First-principles data

compound & space group & system & method & result \\
\hline
Ag4 Ni1 & Immm & - & EAM (force field) & shear modulus (Hill average) 35.46 GPa; Young's modulus (Hill average) 96.32 GPa; Poisson's ratio (Hill average) 0.358; longitudinal speed of sound in a polycrystal 3.986 km/s; transverse speed of sound in a polycrystal 1.875 km/s; elastic Debye temperature 248.6 K \\
Ni4 Sb1 Sn1 & P4mm & +3% [001]/[110] shear strain & r²SCAN+rVV10 & calculated band gap 0.00 eV \\
cubic yttria & - & - & GGA-PBEsol & hole mass (harmonic mean over directions) 2.367 m_e \\
La1 Pb2 Pt1 Si1 & I4mm & -1.2% uniaxial strain parallel to [110] & r²SCAN & mean transverse strain 0.409 % \\
ordered TiS$_{1.5}$Te$_{0.5}$ & P3m1 & at p = 2 GPa & LDA+SOC & volume 18.5 Å³/atom \\
Hg3 Pd4 Ta2 & C2/m & - & HSE & calculated band gap 0.00 eV \\
Co1 Ni2 Ru1 & Pm & - & BEEF-vdW & density of states within about 0.4 eV of the Fermi level 1.423 states/eV per atom; spin polarisation near the Fermi level -23.06 %; largest spin moment on one atom 1.408 μB \\
Mn1 Pt9 Ta2 & P4/mmm & - & r²SCAN+SOC & net magnetic moment 0.41 μB/atom \\